Calculated properties

With PBEsol+DMFT, we obtain for Al4HfTiO10 in Amm2 a computed bandgap energy of 4.51 eV.